{"formula": "Ca₂Pd₄GeSi₃", "sg": "P4̄m2, #115", "xc": "DFT-r2SCAN", "CIE L*": 86, "redness (a*)": -2, "yellowness (b*)": 13, "C* (CIELAB color)": 13}
{"formula": "HfRh₆Sb", "sg": "P4/mmm, #123", "xc": "DFT-r2SCAN", "CIE L*": 84, "redness (a*)": -2, "yellowness (b*)": 5, "C* (CIELAB color)": 5}
{"formula": "Co2AuS4", "sg": "Fd-3m", "xc": "DFT-r2SCAN", "CIE L*": 74, "redness (a*)": -3, "yellowness (b*)": 5, "C* (CIELAB color)": 5}
{"formula": "La4Rh2In5", "sg": "P2/m", "xc": "DFT-r2SCAN", "CIE L*": 79, "redness (a*)": 1, "yellowness (b*)": 5, "C* (CIELAB color)": 5}
{"formula": "AgZn4Al7", "sg": "P-3m1", "xc": "DFT-r2SCAN", "CIE L*": 93, "redness (a*)": 0.00, "yellowness (b*)": -1, "C* (CIELAB color)": 1}
{"formula": "Rh4Ir5", "sg": "I4/mmm", "xc": "DFT-r2SCAN", "CIE L*": 91, "redness (a*)": -1, "yellowness (b*)": 1, "C* (CIELAB color)": 2}
{"formula": "LaNi4As2", "sg": "R-3m", "xc": "DFT-r2SCAN", "CIE L*": 74, "redness (a*)": -1, "yellowness (b*)": 2, "C* (CIELAB color)": 3}
{"formula": "CaInGa6", "sg": "Pmm2", "xc": "DFT-r2SCAN", "CIE L*": 90, "redness (a*)": -1, "yellowness (b*)": 2, "C* (CIELAB color)": 2}